With r2SCAN, we obtain for WNb(001) surface [P4/nmm, no. 129] (12.9 Å slab) a WF of 3.89 eV.
With r2SCAN, we obtain for FeLa3C3(001) surface [Cmcm, no. 63] (5.4 Å slab) (remark: doubtful) a WF of 2.61 eV.
With PBEsol, we obtain for SnNb4Se8(001) surface [F-43m, no. 216] (15.8 Å slab) a WF of 4.72 eV.
With vdW-DF2, we obtain for Ga2NiSc(001) surface [Cmcm, no. 63] (9.6 Å slab) a WF of 4.29 eV.
With LDA, we obtain for AlZnZr2(100) surface [I4/mmm, no. 139] (4.3 Å slab) a WF of 3.29 eV.
Calculations on NiTi3S6(11-20) surface [R-3, no. 148] (8.6 Å slab) with vdW-DF2 yield a WF of 5.74 eV.
Calculations on Hf6Sb2As(10-10) surface [P-62m, no. 189] (19.4 Å slab) with PBEsol yield a WF of 4.04 eV.
Calculations on CuY2Ge6(010) surface [Amm2, no. 38] (8.0 Å slab) with LDA yield a WF of 4.16 eV.
With r2SCAN, we obtain for a (11-20) surface slab of Al2La2Se (~9 Å thick, indexed on the ordered crystal's axes, outermost La replaced by Lu) a WF of 4.01 eV.
Calculations on the (110) surface of Fe2CoNi4 [I4/mmm] (8.7 Å film) with r2SCAN+rVV10 yield a WF of 4.68 eV.
With PBEsol, we obtain for a (110) film of MgYAuCu (about 7 Å thick) a WF of 3.37 eV.
With PBEsol, we obtain for Co3MnB2(110) surface [Fmm2, no. 42] (5.4 Å slab) a WF of 4.62 eV.
Calculations on W5Ta(100) surface [C2/m, no. 12] (19.0 Å slab) with r2SCAN+SOC yield a WF of 4.21 eV.
Calculations on the (100) surface of Ir3Rh [I4/mmm] (3.8 Å film) with BEEF-vdW yield a WF of 5.69 eV.
With HSE12s, we obtain for AlYMg(10-10) surface [P-62m, no. 189] (19.0 Å slab) a WF of 3.31 eV.
Calculations on a nanosheet of CoFePI [Pmm2, no. 25] (3L) with r2SCAN+rVV10 (remark: doubtful) yield a WF of 3.07 eV.